DFT results

With PET-OMAD-S (machine-learned potential), we obtain for TiNb2Mo5 (I4/mmm) a bulk modulus K of 208 GPa.
Calculations on Co5GaBC (Imm2) with DFT-PBEsol yield a bulk modulus K of 245 GPa.
Calculations on Sr2AgAuBi2 (P-4m2) with SevenNet-l3i5 (machine-learned potential) yield a bulk modulus K of 44 GPa.
With SevenNet-0 (machine-learned potential), we obtain for YSc3Al4O12 (Pm) a bulk modulus K of 203 GPa.
With PET-OMat-S (machine-learned potential), we obtain for K3Ag3As2 (R-3m) a bulk modulus K of 22 GPa.
Calculations on TaW6 (R-3) with DFT-PBEsol yield a bulk modulus K of 308 GPa.
Calculations on MnFe2PdNi2 (P4mm) with MACE-MPA-0 (machine-learned potential) yield a bulk modulus K of 138 GPa.
With DFT-PBEsol, we obtain for BaAuNiSn2 (P4/nmm) a bulk modulus K of 76 GPa.
Calculations on Au3SnSb2 (Fmmm) with PET-OMAD-S (machine-learned potential) yield a bulk modulus K of 86 GPa.
Calculations on VMo6 (R-3m) with DFT-PBEsol yield a bulk modulus K of 271 GPa.
Calculations on Y2Pd2Al (P4/mbm) with DFT-PBEsol yield a bulk modulus K of 97 GPa.
Calculations on ZrMoO5 (C2/c) with DFT-PBEsol yield a bulk modulus K of 36 GPa.
With SevenNet-l3i5 (machine-learned potential), we obtain for Ba6ZrO8 (Fm-3m) a bulk modulus K of 71 GPa.
With DFT-PBEsol, we obtain for Mg6RhAg2 (P-3m1) a bulk modulus K of 62 GPa.
Calculations on Pd6Au2Ag (C2/m) with EAM (force field) yield a bulk modulus K of 174 GPa.
Calculations on Mg4HfAg5 (P4/mmm) with SevenNet-l3i5 (machine-learned potential) yield a bulk modulus K of 74 GPa.